First-principles data

compound  case  method  remark  Zn 1s XPS binding energy shift (initial-state approximation) referenced to the mean of all Zn sites in the defect-free film [eV]  initial-state chemical shift of the Zn 1s XPS binding energy from the same atom's defect-free value [eV]
amorphous InGaZnO4 of low density (5.24 g/cm³)  Zn atom (bonded to 4 O; 2.98 Å from the defect) at interstitial H (charge -1; as a hydroxyl; nearest metals Ga at 2.5 Å, Zn at 2.5 Å, In at 2.7 Å, Zn at 3.0 Å and In at 3.1 Å)  r2SCAN  not checked against measurements; a learned potential made the glass; it may ionize in a larger cell; metals trap two of the electrons, and in HSE06 such forms are almost never as stable as charge +1; includes a lasting rearrangement of the glass; without the cell's charged background, about 0.2 eV higher per unit of positive charge; with the core hole its sign may differ  -0.54  -0.40